crystal, symmetry, case, theory, remark, result
MnCoZrSi2, I-4m2, -, GGA-PBEsol, -, "DOS within ~0.2 eV of EF 0.987 states/eV per atom; spin polarization near EF -51.59 %; largest on-site spin moment 1.460 Bohr magnetons; magnetocrystalline anisotropy energy (MAE, easy axis positive) -0.013 meV per atom; magnetocrystalline anisotropy energy density (positive for an easy axis) -0.147 MJ/m³; orbital moment m_orb of the most strongly magnetic element 0.022 Bohr magnetons"
δ′-NbN, P63/mmc, "+3% uniaxial strain along [11-20], other dimensions held", optPBE-vdW, -, DOS within ~0.2 eV of EF 0.222 states/eV per atom; average vF 4.290 10⁵ m/s; E(ε) − E(0) 15.89 meV per atom; stress along the uniaxial loading direction (positive for tension) 15.53 GPa
NbW2Ge2Si4, Fmm2, -, MS-PBEl, -, DOS within ~0.2 eV of EF 0.280 states/eV per atom
LaIrPd, Imma, "+4.5% biaxial strain in the (001) plane, other dimensions held", HSE, -, DOS within ~0.2 eV of EF 0.514 states/eV per atom; E(ε) − E(0) 67.04 meV per atom; average in-plane stress (tensile positive) 11.02 GPa
ZnAl2B6, P6/mmm, using the MgAl2B6 cell parameters, WC, -, DOS within ~0.2 eV of EF 0.104 states/eV per atom
NbMnNi2, I4/mmm, -, AM05, -, DOS within ~0.2 eV of EF 0.736 states/eV per atom; average vF 3.367 10⁵ m/s; spin polarization near EF -28.76 %; largest on-site spin moment 2.068 Bohr magnetons
Cr3Al2B2, Cmmm, -, MVS, not the ground state, DOS within ~0.2 eV of EF 0.427 states/eV per atom; spin polarization near EF -39.08 %; largest on-site spin moment 2.765 Bohr magnetons
MnFe, C2/m, -, WC, -, DOS within ~0.2 eV of EF 1.150 states/eV per atom; average vF 3.220 10⁵ m/s